Calculated properties

potassium gallium disulfide (C2/c) by r²SCAN shifted to the HSE06 gap → onset of direct absorption at 1 per μm 3.99 eV, calculated onset above band gap 0.16 eV, onset of direct absorption at 10 per μm 4.53 eV, direct absorption at 589 nm 0.00 per μm, efficiency of an ideal solar cell 0.5 μm thick by direct absorption 0.0 %
MgMn2Ni9 (P4/mmm) by r2SCAN meta-GGA → nearest neighbours (Mn–Ni) 2.49 Å, nearest neighbours (Ni–Ni) 2.50 Å, nearest neighbours (Mg–Ni) 2.52 Å
Sc2Mn2Ni15 (R-3m) by r2SCAN meta-GGA → site moments (Sc) -0.16 μB, site moments (Mn) 3.66 μB
RuBrF4 (P1) by r²SCAN+rVV10 → energy above hull 40 meV/atom, cohesive energy 3.54 eV/atom, density 3.86 g/cm³
Ti3Zn3O (Fd-3m) by r2SCAN meta-GGA → states at the Fermi level 0.63 per eV per atom
Rb4RhSbCl12 (P4/mmm) by r²SCAN+rVV10 shifted to the HSE06 gap → refractive index at long wavelengths 1.91, electronic permittivity 3.66, refractive index at 589 nm 1.68, birefringence at long wavelengths 0.058, birefringence at 589 nm 0.074, onset of direct absorption at 1 per μm 1.40 eV
SrZrPd6 (P4/mmm) by r2SCAN meta-GGA → reflectance (450 nm) 53 %, reflectance (550 nm) 60 %, reflectance (633 nm) 54 %, reflectance (650 nm) 53 %
Na4Er3BiS8 (R-3m) by r2SCAN meta-GGA → volume 22.6 Å³ per atom
C15H10Cl4N2O5 (P-1) by r²SCAN+rVV10 → volume 11.3 Å³ per atom
K3TlBr4 (I4/mmm) by r²SCAN+rVV10 → elastic constant (C11) 46.8 GPa, elastic constant (C12) 4.7 GPa, elastic constant (C13) 4.8 GPa, elastic constant (C33) 46.7 GPa, elastic constant (C44) 4.1 GPa, elastic constant (C66) 4.2 GPa
TiNiAu (I4mm) by r2SCAN meta-GGA → resistivity times mean free path along worst axis 24.6 ×10⁻¹⁶ Ω m²
Ir2HfSn (P6_3/mmc) by r2SCAN meta-GGA → unscreened plasma energy of free electrons 4.44 eV, least unscreened plasma energy over polarisations 3.55 eV, lowest plasmon 13.81 eV, sunlight absorbed by an opaque piece 49 %, daylight through a 10 nm film 24 %, width of hyperbolic range 0.00 eV
LaMg2Pd2 (I4/mmm) by r2SCAN meta-GGA → electrons per atom (filled shells, La 5d) 2.1, band centre from the Fermi level (filled shells, La 5d) -2.24 eV, electrons per atom (filled shells, La 4f) 0.2, band centre from the Fermi level (filled shells, La 4f) -2.07 eV, electrons per atom (filled shells, Pd 4d) 9.5, band centre from the Fermi level (filled shells, Pd 4d) -3.26 eV
BaPt(BO3)2 (R-3) by r2SCAN meta-GGA → distance to the next valence band 0.12 eV
Pt14CuGe (Cmmm) by r2SCAN meta-GGA → mean Bader charge (Pt) -0.09 e, mean Bader charge (Cu) 0.44 e, mean Bader charge (Ge) 0.77 e
Cd2Ge2As3P (C2) by r²SCAN+rVV10 → energy of formation -0.14 eV per atom